Simulation summary

crystal	space group	system	theory	remark	formation enthalpy [eV/atom]	expt.
Pt<sub>3</sub>Se<sub>5</sub>S	R3	two-dimensional crystal, 1 layer thick	DFT (LDA)	doubtful: it includes the strain energy of another functional's geometry	-0.34	-
Cs₄FHI₂	Cmmm	-	PET-MAD-S 1.6+D3(BJ) (machine-learned potential)	-	-1.73	-
Cu<sub>3</sub>AgBr<sub>4</sub>	P-43m	-	AM05	-	-0.23	-
ordered In<sub>0.4</sub>Al<sub>0.4</sub>Ga<sub>0.2</sub>As<sub>0.8</sub>Sb<sub>0.2</sub>	Cm	-	DFT-r2SCAN	-	-0.42	-
OsSe<sub>2</sub>	Pnnm	-	DFT-r2SCAN	doubtful: it includes the strain energy of another functional's geometry	-0.28	OsSe2 (cubic, Pa-3): formation enthalpy -120.1 kJ/mol (298 K)
Cs2PO3F	Pnma	-	LAK	doubtful: it includes the strain energy of another functional's geometry	-2.67	-
thortveitite (Sc2Si2O7)	C2/m	-	DFT-PBE	doubtful: it includes the strain energy of another functional's geometry	-3.11	-
ordered Hf<sub>0.25</sub>Zr<sub>0.5</sub>Ti<sub>0.25</sub>O<sub>2</sub>	I-4	-	DFT-r2SCAN	doubtful: it includes the strain energy of another functional's geometry	-3.69	-
ordered Sr<sub>0.5</sub>Ca<sub>0.5</sub>HfO<sub>3</sub>	I-42m	-	MACE-MPA-0 (machine-learned potential)	-	-3.53	-
ordered Hf<sub>0.5</sub>Ti<sub>0.5</sub>GeO<sub>4</sub>	I-4	-	MACE-MPA-0+D3(BJ) (machine-learned potential)	-	-2.64	-
Ga<sub>2</sub>AlAs<sub>2</sub>N	Pm	-	PET-OMat-S (machine-learned potential)	-	-0.30	-
1T-TiSe<sub>2</sub>	-	two-dimensional crystal, 1 layer thick	optB88-vdW	doubtful: it includes the strain energy of another functional's geometry	-1.11	-
TaWMo	Fmm2	-	PET-MAD-S 1.6 (machine-learned potential)	-	-0.06	-
FeS	P4/nmm	sheet, 1 layer	DFT (LDA)	-	-0.65	-
CsRbCl2	P4/mmm	-	PBE+D3(BJ)	doubtful: it includes the strain energy of another functional's geometry	-2.09	-
ScGaO<sub>3</sub>	R3c	-	DFT-PBE	doubtful: it includes the strain energy of another functional's geometry	-2.62	-